First-principles data

Y4Te7 (P-42m) by r2SCAN+rVV10 (remark: without scattering by electrons; metallic, and in good metals electrons carry most of the heat; the lattice part leaves out scattering by electrons, so may be too high) -> phononic thermal conductivity κ_ph parallel to the crystallographic a axis at 300 K from the BTE at the r2SCAN level 3.21 W/m-K, κ_ph(300 K) parallel to b from the Peierls–Boltzmann equation at the r²SCAN level 3.21 W/m-K, lattice thermal conductivity κ_L in the c direction at 300 K from the phonon BTE with the r2SCAN functional 2.57 W/m-K, isotopically pure average lattice thermal conductivity at 300 K (r2SCAN, BTE) 3.05 W/m-K, lattice thermal conductivity along the most conductive direction at 300 K (BTE, r2SCAN) 3.21 W/m-K